{"formula": "TbIr2Si2", "sg": "P4/nmm", "xc": "r²SCAN", "mean Bader basin volume V_Bader of Tb [Å³]": 15.6, "mean Bader basin volume V_Bader of Ir [Å³]": 23.3, "mean Bader basin volume V_Bader of Si [Å³]": 10.3}
{"formula": "Ba2Zn2Sb3", "sg": "C2/m", "xc": "r2SCAN+rVV10", "mean Bader basin volume V_Bader of Ba [Å³]": 28.7, "mean Bader basin volume V_Bader of Zn [Å³]": 18.8, "mean Bader basin volume V_Bader of Sb [Å³]": 41.3}
{"formula": "SrAs2O4", "sg": "C2", "xc": "r2SCAN+rVV10", "mean Bader basin volume V_Bader of Sr [Å³]": 17.1, "mean Bader basin volume V_Bader of As [Å³]": 20.5, "mean Bader basin volume V_Bader of O [Å³]": 15.7}
{"formula": "Nd(IO3)3", "sg": "P21/c", "xc": "r²SCAN", "mean Bader basin volume V_Bader of Nd [Å³]": 16.1, "mean Bader basin volume V_Bader of I [Å³]": 16.3, "mean Bader basin volume V_Bader of O [Å³]": 15.2}
{"formula": "Ba2Au4Ge3Sb", "sg": "P-4m2", "xc": "r²SCAN", "mean Bader basin volume V_Bader of Ba [Å³]": 25.5, "mean Bader basin volume V_Bader of Au [Å³]": 25.5, "mean Bader basin volume V_Bader of Ge [Å³]": 19.9, "mean Bader basin volume V_Bader of Sb [Å³]": 25.3}
{"formula": "Ni2RhTe6", "sg": "P-31m", "xc": "r2SCAN+rVV10", "mean Bader basin volume V_Bader of Ni [Å³]": 12.6, "mean Bader basin volume V_Bader of Rh [Å³]": 17.8, "mean Bader basin volume V_Bader of Te [Å³]": 27.7}
{"formula": "RbGeIO6", "sg": "P312", "xc": "r²SCAN", "mean Bader basin volume V_Bader of Rb [Å³]": 27.0, "mean Bader basin volume V_Bader of Ge [Å³]": 6.2, "mean Bader basin volume V_Bader of I [Å³]": 8.7, "mean Bader basin volume V_Bader of O [Å³]": 15.2}
{"formula": "Y2InP", "sg": "R-3m", "xc": "r2SCAN+rVV10", "mean Bader basin volume V_Bader of Y [Å³]": 16.9, "mean Bader basin volume V_Bader of In [Å³]": 40.4, "mean Bader basin volume V_Bader of P [Å³]": 29.9}